crystal  symmetry  system  theory  remark  result
Pt5Cu4  I4/mmm  -  DFT (PBEsol)  without LO-TO splitting  highest-frequency Γ mode without LO–TO splitting 202 1/cm
trigonal NaGaTe2 (sodium gallium telluride)  P-3m1  -  DFT (PBEsol)  -  cell volume per atom 26.9 Å^3/atom
Cu2CdTiS2Se2  Fmm2  -  DFT (r2SCAN)  without LO-TO splitting  highest-frequency Γ mode without LO–TO splitting 397 1/cm
In$_4$P$_3$Sb  Amm2  -  PET-MAD-S 1.6+D3(BJ) (machine-learned potential)  -  cell volume per atom 27.4 Å^3/atom
Ti$_2$NbFe$_2$Pd  I4/mmm  -  DFT (r2SCAN)  -  enthalpy of formation -0.20 eV/atom
Mg2In2BrCl5  I4/mmm  -  DFT (r2SCAN)  -  harmonic mean of the directional hole effective masses 0.771 mₑ; highest zone-center phonon frequency of the computed cell 289.8 1/cm
Heusler VNi2Sn  Fm-3m  -  DFT (PBEsol)  without LO-TO splitting  highest-frequency Γ mode without LO–TO splitting 209 1/cm
V5Ge  Cmmm  at 5 GPa  DFT (LDA)  -  cell volume per atom 12.4 Å^3/atom
La$_3$Se$_2$SF$_3$  R32  -  PET-MAD-S 1.6+D3(BJ) (machine-learned potential)  -  elastic stiffness coefficient c$_{44}$ 30.71 GPa; Poisson's ratio (Voigt–Reuss–Hill average) 0.304; polycrystalline longitudinal sound velocity 4.810 km s⁻¹; polycrystalline transverse sound velocity 2.551 km s⁻¹; Θ$_D$ (elastic) 309.6 K
TaNbMoNi  F-43m  -  DFT (r2SCAN)  -  enthalpy of formation -0.05 eV/atom
Ta2WRu  Fm-3m  -  DFT (PBEsol)  -  Poisson's ratio (Voigt–Reuss–Hill average) 0.297; polycrystalline longitudinal sound velocity 5.145 km s⁻¹; polycrystalline transverse sound velocity 2.764 km s⁻¹; Θ$_D$ (elastic) 364.8 K
BaPb$_3$O$_4$  I4mm  -0.75% [100] uniaxial strain  DFT (PBEsol)  without LO-TO splitting  highest-frequency Γ mode without LO–TO splitting 454 1/cm
CdY$_3$N  Pmmm  -  DFT (r2SCAN)  without LO-TO splitting  highest-frequency Γ mode without LO–TO splitting 401 1/cm
MgHg$_4$STe$_4$  Imm2  under uniaxial strain of -3% in the [001] direction, other dimensions fixed  DFT (r2SCAN)  -  nearest-neighbor distance averaged over all atoms 2.715 angstrom; minimum first-shell coordination distance d$_{min}$ of Hg 2.628 angstrom; maximum distance from Hg to its first-shell neighbors 2.819 angstrom
CrTiSi$_2$C$_4$  P3m1  -  hybrid DFT (HSE06)  -  magnetic moment per atom 0.25 μ_B/atom
Tl2CdSnTe3Se  Cm  -  DFT (r2SCAN)  -  minimum optical phonon frequency ω$_{min}$ at the Γ point (imaginary modes negative) 25.90 1/cm
weberite-type La$_3$TaO$_7$  Cmcm  -1% [010] uniaxial strain  DFT (r2SCAN)  without LO-TO splitting  highest-frequency Γ mode without LO–TO splitting 841 1/cm
VCuZn6  P4/mmm  -  hybrid DFT (HSE06)  -  elastic stiffness coefficient c$_{33}$ 136.4 GPa; elastic stiffness coefficient c$_{44}$ 78.88 GPa; Poisson's ratio (Voigt–Reuss–Hill average) 0.279; polycrystalline longitudinal sound velocity 4.840 km s⁻¹; polycrystalline transverse sound velocity 2.680 km s⁻¹; Θ$_D$ (elastic) 369.7 K
Ca2CdSi  Fm-3m  -  TM  -  enthalpy of formation -0.35 eV/atom
Cs$_2$SrPb$_2$Se$_4$  C2/m  -  r²SCAN0  -  theoretical minimum direct band gap 2.551 eV
Ti3Pt2Ga  P4/mmm  -  PET-OMat-S (machine-learned potential)  -  B$_0$ 157 GPa
CdSnAsSb  I212121  -  AM05  doubtful: it includes the strain energy of another functional's geometry  enthalpy of formation -0.04 eV/atom
Ti3Cu2  I4/mmm  -  rVV10  -  electronic DOS in a window of about ±0.2 eV centered on the Fermi energy 1.128 states/eV per atom
NiAu$_3$  P4/mmm  -  hybrid DFT (HSE06)  doubtful  Fermi-surface average of v$_F$ 8.200 10⁵ m/s
LaCuGe$_3$  I4mm  -  DFT (PBEsol)  -  B$_0$ 89 GPa
ScPdAs  F-43m  -  DFT (PBEsol)  doubtful  ε$_∞$ (isotropic average) 19.00; polarization-averaged long-wavelength refractive index 4.359
PtNi$_2$Si$_3$  P4/mmm  -  DFT (r2SCAN)  -  electronic DOS in a window of about ±0.2 eV centered on the Fermi energy 0.223 states/eV per atom
TaVPd10  C2/m  -  DFT (r2SCAN)  -  electronic DOS in a window of about ±0.4 eV centered on the Fermi energy 0.698 states/eV per atom; near-E$_F$ spin polarization 24.24 %; maximum local spin moment 1.760 μ_B
InAl$_2$BSb$_4$  R3m  -  DFT (r2SCAN)  -  electronic DOS in a window of about ±0.2 eV centered on the Fermi energy 0.053 states/eV per atom
Sn2PtTe6  P-3m1  -  hybrid DFT (HSE06)  -  theoretical electronic band gap 0.00 eV
PtTeClF  P-1  -  rev-vdW-DF2  -  theoretical electronic band gap 1.30 eV
HfMo$_3$Ga$_2$C$_2$  P3m1  -  M11-L  -  electronic DOS in a window of about ±0.2 eV centered on the Fermi energy 0.452 states/eV per atom